DFT results

r2SCAN predicts that ZrPtSi2 (R-3m) has a softest optical mode frequency at q = 0 (negative if unstable) of 127.8 cm⁻¹, a ρab (phonon-limited, 300 K) of 24.24 micro-ohm cm, a c-axis ρe-ph at room temperature of 17.83 micro-ohm cm, an electron-phonon coupling constant λ of 0.254 and an electron MFP at room temperature of 13.80 nm.
PBEsol gives K2CuCl (Cmcm) a softest optical mode frequency at q = 0 (negative if unstable) of 29.39 cm⁻¹.
PET-OMat-S (machine-learned potential) gives Ta4GaSiN2 (P-6m2) a softest optical mode frequency at q = 0 (negative if unstable) of 61.63 cm⁻¹.
MACE-MPA-0 (machine-learned potential) predicts that KLuO2 (P63/mmc) (+2.25% shear strain between [1-100] and [11-20]) has a softest optical mode frequency at q = 0 (negative if unstable) of 38.52 cm⁻¹.
r²SCAN+D3(BJ) predicts that CaTiO3 (calcium titanium trioxide) (R3c) has a softest optical mode frequency at q = 0 (negative if unstable) of 94.81 cm⁻¹, an average high-frequency dielectric constant of 5.288, a polarization-averaged long-wavelength refractive index of 2.300 and an optical birefringence (extraordinary minus ordinary) of -0.078. In the lab, CaTiO3 (Pnma) shows an electronic permittivity of 6 (from n squared). In the lab, CaTiO3 (perovskite, orthorhombic, Pnma) shows a refractive index of 2.38 (at 589 nm) and a size of the birefringence of 0.002 (single crystal, at 589 nm).
HSE06 predicts that AlCu (P6/mmm) (-2.4% uniaxial strain along [1-100]) has a softest optical mode frequency at q = 0 (negative if unstable) of 58.21 cm⁻¹.
PET-OMat-S (machine-learned potential) gives Al2SiTe (I-42d) (+1.5% shear strain between [001] and [100]) a softest optical mode frequency at q = 0 (negative if unstable) of 72.91 cm⁻¹.
PBEsol gives VNbCSn (P-6m2) a softest optical mode frequency at q = 0 (negative if unstable) of 76.47 cm⁻¹, a ρab (phonon-limited, 300 K) of 15.44 micro-ohm cm, a c-axis ρe-ph at room temperature of 39.01 micro-ohm cm, an electron-phonon coupling constant λ of 0.394 and an electron MFP at room temperature of 5.796 nm.
PET-OMat-S (machine-learned potential) gives Gd3GaC (Pm-3m) a softest optical mode frequency at q = 0 (negative if unstable) of 61.65 cm⁻¹.
PBEsol predicts that ordered SrS0.5Te0.5 (R3m) has a softest optical mode frequency at q = 0 (negative if unstable) of 94.25 cm⁻¹, an orientation-averaged phonon thermal conductivity at room temperature of 3.055 W/mK, a κ_lat ⊥ c at room temperature of 3.122 W/mK, a lattice contribution to the c-axis thermal conductivity at room temperature of 2.920 W/mK and an average lattice thermal conductivity of the isotopically pure crystal at room temperature of 3.095 W/mK.
HSE06 predicts that RhPtCuAl (Pmmm) has a softest optical mode frequency at q = 0 (negative if unstable) of 89.52 cm⁻¹.
PBEsol gives Ga5N2Sb3 (R3m) a softest optical mode frequency at q = 0 (negative if unstable) of 29.48 cm⁻¹.
PBEsol gives MgZn3Se3Te (P3m1) (+0.5% biaxial strain in the (11-20) plane) a softest optical mode frequency at q = 0 (negative if unstable) of 37.52 cm⁻¹.
optPBE-vdW predicts that AlIn3NP3 (Cm) has a softest optical mode frequency at q = 0 (negative if unstable) of 53.33 cm⁻¹.
PBEsol gives Zr2CuAs4 (P-4m2) (+1.5% biaxial strain in the (001) plane) a softest optical mode frequency at q = 0 (negative if unstable) of 88.00 cm⁻¹.
r2SCAN predicts that Co2Al3 (I4/mmm) has a softest optical mode frequency at q = 0 (negative if unstable) of 181.4 cm⁻¹.